Crystal, Space group, System, Theory, "Smaller of the magnetic-ion shares of the valence and conduction band edge states in DMFT, taken as 0 when no gap exists or a wide band sets it [%]"
cubic cobalt iron silicide (Co2FeSi), "Fm-3m, No. 225", "double counting: fixed, kelvin: 600", r2SCAN+DMFT at 600 K with a fixed double counting, 0.00
cubic Mn2FeRh intermetallic, "F-43m, No. 216", "double counting: fixed, kelvin: 600", r2SCAN+DMFT at 600 K with a fixed double counting, 0.00